RPBE run on WMo2NiB3 in Cmcm, (130) surface (remark: on (130), O next to Mo and W, H to Mo, Ni and W) finished: activation barrier E_a for dissociating gaseous H2O on the surface, calculated with the RPBE functional = 0.23 eV, RPBE energy barrier for H2O dissociation from the molecularly adsorbed state = 0.69 eV, H2O dissociation TS energy (RPBE) = 0.23 eV